DFT results

Within DFT (r2SCAN), the point defect Al$_{Ge}$ (site 2 of 6) in ordered Ge$_{0.75}$Si$_{0.25}$ in C2/m (8.33% Al) is found to have a calculated gap between filled and empty levels of 0.000 eV and a calculated widest gap near the Fermi level of 0.209 eV.
Within AM05, β-molybdenum disilicide is found to have a calculated gap between filled and empty levels of 0.036 eV.